At the r2SCAN+rVV10 level, Et2O adsorbed on bare Cu(111) (coverage 1.14 per nm², intact) (remark: this method missed its lab check) shows an adsorption energy (negative if bound) of -0.72 eV.

According to rev-vdW-DF2//r2SCAN+rVV10, C2H6 adsorbed on fluorinated monoclinic HfO2(001) with 7.6 bridging F per nm² (coverage 0.95 per nm², intact) (remark: not checked against measurements; one of several forms of this termination; the surface is metastable, as it has a lower form) has an adsorption energy (negative if bound) of -0.29 eV.

At the optB88-vdW//rev-vdW-DF2 level, NbI3 adspecies on the Si termination of NbSi2(10-12) (remark: the same calculation in rev-vdW-DF2 missed its lab check; the surface itself rearranges) shows an adsorption energy (negative if bound) of -4.96 eV and a formation energy (against Nb(s), HI(g) and H2(g)) of -5.37 eV.

According to r2SCAN+rVV10, EtSH adsorbed on amorphous Al2O3 with 7.2 F per nm² (coverage 0.90 per nm², intact) (remark: not checked against measurements; one small patch, and a learned potential made the glass; the surface is metastable, as it has a lower form; a bond of the surface opens) has an adsorption energy (negative if bound) of -1.28 eV.

At the r2SCAN+rVV10//rev-vdW-DF2 level, Ir(CH2CHCH2)(CO)3 adsorbed on Ir(211) (remark: the same calculation in rev-vdW-DF2 missed its lab check; some starts fell apart, so it may be short-lived) shows an adsorption energy (negative if bound) of -4.72 eV and a formation energy (against Ir(s), CH4(g), H2O(g) and H2(g)) of 6.18 eV.

According to ωB97M-V//r2SCAN+rVV10, NMe3 adsorbed on amorphous SiO2 with 4.1 F per nm² (coverage 0.69 per nm², intact) (remark: not checked against measurements; one small patch, and a learned potential made the glass; the surface is metastable, as it has a lower form) has an adsorption energy (negative if bound) of -0.66 eV.

At the r2SCAN+rVV10 level, adsorbed N2H4 on Si(111):H with every surface Si site bearing one H (coverage 0.87 per nm², intact) (remark: not checked against measurements) shows an adsorption energy (negative if bound) of -0.24 eV.

According to rev-vdW-DF2//r2SCAN+rVV10, SiMe4 adsorbed on Si0.5Ge0.5(100)-(2×1), with one H on each dimer atom (coverage 0.82 per nm², intact) (remark: not checked against measurements; one random arrangement of the alloy) has an adsorption energy (negative if bound) of -0.30 eV.

According to ωB97M-V//r2SCAN+rVV10, atomic N adsorbed on bare AlN(10-10) (coverage 1.08 per nm²) (remark: not checked against measurements) has an adsorption energy (negative if bound) of -2.46 eV and an adsorption energy (against half a free N2 molecule) of 2.55 eV.

According to ωB97M-V//r2SCAN+rVV10, SO2 on β-Si3N4(0001) with surface coverages of 6.0 NH2/nm² and 6.0 NH/nm² (coverage 0.67 per nm², intact) (remark: not checked against measurements) has an adsorption energy (negative if bound) of -0.52 eV.

At the rev-vdW-DF2 level, H2O adsorbed on Al-terminated θ-CuAl2(001) (remark: this method missed its lab check) shows an adsorption energy (negative if bound) of -0.60 eV.

According to RPBE//rev-vdW-DF2, AlClF2 adspecies on the Al termination of RuAl(100) (remark: the same calculation in rev-vdW-DF2 missed its lab check) has an adsorption energy (negative if bound) of -2.10 eV and a formation energy (against Al(s), HCl(g), HF(g) and H2(g)) of -5.42 eV.

At the optB88-vdW//rev-vdW-DF2 level, Si2H6 adsorbed on Mo(110) with an I precoverage of 6.2 nm⁻² (1.12 nm² cell) (remark: the same calculation in rev-vdW-DF2 missed its lab check on clean surfaces; it may split as it lands) shows an adsorption energy (negative if bound) of -0.41 eV.

According to rev-vdW-DF2//r2SCAN+rVV10, H2S adsorbed on hydroxylated β-Ga2O3(010), with 5.8 terminal OH and 5.8 bridging OH per nm² (coverage 0.73 per nm², intact) (remark: not checked against measurements) has an adsorption energy (negative if bound) of -0.51 eV.

At the rev-vdW-DF2 level, HfI4 on Ru(0001) with every fcc hollow filled by H (coverage 0.99 per nm², intact) (remark: not checked against measurements) shows an adsorption energy (negative if bound) of -0.59 eV.

At the rev-vdW-DF2 level, the cyclic adsorbate CH(SiH3)CHCHCHCH on the Si termination of hexagonal MoSi2(10-11) (remark: this method missed its lab check) shows an adsorption energy (negative if bound) of -1.19 eV and a formation energy (against SiH4(g), CH4(g) and H2(g)) of 4.80 eV.